Simulation summary

At the PBEsol on HSE06 geometries level, Ir_Al in AlN (charge 0, spin 1, about C3v symmetry, nucleus: N with 4 Al at 1.87 to 1.90 Å, 4.79 Å from the atom with the most spin, mean of 6 alike) shows an isotropic ¹⁴N hyperfine coupling a of 1.46 MHz, an axial ¹⁴N hyperfine coupling b (A∥ = a + 2b) of 0.36 MHz, a quadrupole coupling eQVzz/h of ¹⁴N of -0.24 MHz and a net spin on the atom (in its Voronoi cell) of 0.012 electrons.